Calculated properties

We ran r²SCAN on GeO2 (I-4m2) (at 600 kelvin) and found that its lattice thermal conductivity (a) is 3.1 W/(m K), its lattice thermal conductivity (b) is 3.1 W/(m K) and its lattice thermal conductivity (c) is 7.3 W/(m K).
We ran r2SCAN+rVV10 on GeO2 (10-11) [P3121] on TiO2 (100) [P42/mnm] and found that its work of separation is 1.16 J/m² and its interface dipole is -0.17 eV.
When Cs2KMnCl6 (I4/mmm) is calculated with r2SCAN+U+rVV10, the Curie temperature is 4.0 K, the mean field temperature is 5.5 K, the magnon bandwidth is 1.7 meV, the spin wave stiffness is 6.0 meV Å² and the exchange stiffness is 0.03 pJ/m.
When Mn3CrNb2 (R-3m) is calculated with r2SCAN + SOC, the orbital moments (spins along c, Nb) is 0.003 μB, the orbital moments (spins along c, Mn) is 0.005 μB, the orbital moments (spins along a, Nb) is 0.004 μB, the orbital moments (spins along a, Cr) is -0.015 μB and the orbital moments (spins along a, Mn) is 0.003 μB.
We ran r2SCAN+rVV10 on Pna21 ZnCl2(110) on Cm B4C(010) and found that its work of separation is 0.93 J/m² and its interface dipole is -0.34 eV.
We ran r2SCAN with HSE06 band edges on interstitial Si in Ba5Si2N6 (P212121) (in equilibrium with the phases into which the crystal would decompose) and found that its formation energy with Fermi level at valence band top (charge +4) is 0.45 eV and its formation energy with Fermi level at valence band top (charge +3) is 1.32 eV.
We ran r2SCAN+U on Au2NiF8 (P21/c) and found that its field gradient Vzz (Au) is -25.9 ×10²¹ V/m² and its field gradient's asymmetry (Au) is 0.10.
We ran r2SCAN + SOC on conduction electrons in K2B2S7 (C2/c) and found that its highest power factor over relaxation time (900 K) is 42 ×10¹⁰ W/(m K² s).
We ran r2SCAN + SOC on Zn3Co2Y4 (P2/m) and found that its orbital moments (spins along [−0.43 0 1], Co) is 0.061 μB and its orbital moments (spins along [1 0 0.56], Co) is 0.062 μB.
When the 197Au Mössbauer spectrum of Rb2Au2UTe4 (C2/m) is calculated with r2SCAN+rVV10, the quadrupole splitting (Au) is 4.23 mm/s, the field gradient Vzz (Au) is 39.3 ×10²¹ V/m² and the field gradient's asymmetry (Au) is 0.29.
When Cu2Pd9Rh (P4/mmm) is calculated with r2SCAN + SOC, the magnetic anisotropy constant is 0.076 MJ/m³ and the magnetic anisotropy energy is 0.082 meV per magnetic atom.
We ran r²SCAN on Sn4PtCo (R-3m) and found that its field gradient Vzz (Pt) is 4.31 ×10²¹ V/m² and its field gradient's asymmetry (Pt) is 0.00.
When the 197Au Mössbauer parameters of Zn6Au2Cu3 (Imm2) is calculated with r²SCAN, the quadrupole splitting (Au) is -1.75 mm/s, the field gradient Vzz (Au) is -16.0 ×10²¹ V/m² and the field gradient's asymmetry (Au) is 0.41.
When free holes in ZnSr2Si2O7 (P-421m) is calculated with r2SCAN + SOC, the Seebeck coefficient at 300 K (doping 1e+21 per cm³) is 74 μV/K.
We ran r2SCAN+U on TaRhCoO6 (P42nm) and found that its sizes of spin moments (with spin-orbit coupling, Rh) is 0.44 μB and its net spin moment (with spin-orbit coupling) is 0.99 μB per formula unit.
We ran r²SCAN on the 193Ir Mössbauer parameters of Ir2TiHfSr (I-4m2) and found that its quadrupole splitting (Ir) is -4.93 mm/s, its field gradient Vzz (Ir) is -31.9 ×10²¹ V/m² and its field gradient's asymmetry (Ir) is 0.08.